1. *CH3C(O)O → *CH2C(O)O + *H over Mo(111): optB88-vdW//rev-vdW-DF2 (remark: not checked against measurements) reaction energy for separately adsorbed reactants and products -0.30 eV
2. bare Ru(0001), reaction [C5H6O2]H* + Ru(EtCp)2 → [C5H6O2]Ru(EtCp)* + EtCpH (Ru(EtCp)2 = bis(ethylcyclopentadienyl)ruthenium) at a full inhibitor layer of acetylacetone (enol) (bound by Hacac → C5H7O2* + ½ H2; 2.5 per nm²), less one molecule per cell,, 1.57 nm² cell: r²SCAN+rVV10 (remark: not checked against measurements) energy of the adsorbed products relative to the separated reactants 0.42 eV, reaction energy from the separated reactants to the separated products -0.09 eV